DFT results

crystal, symmetry, theory, result
PF5, I4/m, r²SCAN+rVV10, me* (DOS) 0.91 m_0; NC (300 K) 2.2e+19 cm⁻³; splitting of the top two valence bands 0.64 eV
MgCu7, Fm-3m, DFT-r2SCAN, electric field gradient (EFG) Vzz at magnesium nuclei 0.00 ×10²¹ V/m²